Calculated properties

pristine InAs(110), recoil ejection of In from the surface, one trajectory with 6.49 eV imparted along the outward normal to In lying 0.72 Å below the uppermost atom and held to the surface by 3 In-As bonds, 1.57 nm² surface cell at 0 K by r²SCAN molecular dynamics → local magnetic moment in the atomic spheres of the In at 16.28 fs 0.00 Bohr magnetons, local magnetic moment in the atomic spheres of the In at 33.99 fs 0.00 Bohr magnetons, local magnetic moment in the atomic spheres of the In at 50.29 fs 0.00 Bohr magnetons, local magnetic moment in the atomic spheres of the In at 71.73 fs 0.09 Bohr magnetons, local magnetic moment in the atomic spheres of the In at 94.18 fs 0.04 Bohr magnetons, local magnetic moment in the atomic spheres of the In at 113.84 fs 0.02 Bohr magnetons